## amorphous InGaZnO4, O atom (bonded to 1 In and 2 Ga; 2.66 Å from the defect) at an O vacancy holding one H (charge +1; as H on metal; the missing O was bonded to 3 In and 1 Ga; nearest metals Ga at 1.9 Å, In at 2.2 Å, In at 2.4 Å, In at 2.6 Å and Ga at 3.6 Å)
r²SCAN results
remark: such values missed their lab check; a learned potential made the glass
quadrupole coupling C_Q of ¹⁷O: 5.40 MHz
field-gradient asymmetry η: 0.61